| compound | symmetry | case | functional | remark | ¹⁷⁷Hf principal hyperfine coupling constant (smallest in magnitude) [MHz] | intermediate-magnitude principal value of the ¹⁷⁷Hf hyperfine tensor [MHz] | principal component of A(¹⁷⁷Hf) with the largest absolute value [MHz] |
|---|---|---|---|---|---|---|---|
| o-HfO2 | Pca2_1 | H–Ta complex (H_i–Ta_Hf), charge -3, spin 1/2, about C1 symmetry, nucleus: Hf with 7 O at 2.04 to 2.27 Å, 3.47 Å from the atom with the most spin | DFT-HSE06 | hardly checked against measurements for such a metal; the electron may be partly the host's own; the isotropic part lacks core polarization | 15.2 | 15.4 | 16.0 |
| HfSiO4 | I4_1/amd | Y–Si complex (Y_Hf–Si_Hf), charge -2, spin 1/2, about C1 symmetry, nucleus: Hf with 8 O at 2.03 to 2.31 Å, 3.45 Å from the atom with the most spin | DFT-HSE06 | the isotropic part lacks core polarization | -1.58 | -1.66 | -1.75 |
| ordered Hf0.5Zr0.5O2 | Pc | W–N complex (W_Hf–N_O), polar orthorhombic phase, Hf and Zr in alternate (001) planes, charge -1, spin 1, on the O site with 2 Hf and 2 Zr at a mean 2.19 Å, about C1 symmetry, nucleus: Hf with 7 O at 2.05 to 2.27 Å, 3.53 Å from the atom with the most spin | DFT-HSE06 | hardly checked against measurements for such a metal; the isotropic part lacks core polarization | 4.39 | 4.54 | 5.36 |